DFT results

Crystal & Symmetry & Case & Method & Result \\
\hline
KSnH & P-1 & As substituting for Sn, 1 in 12 & r²SCAN+D3(BJ) & substitutional energy 0.3 eV \\
tetragonal TiTa$_3$Co$_8$ & P-4m2 & - & DFT-r2SCAN & cell parameter a 4.763 angstrom; lattice constant c 6.725 angstrom \\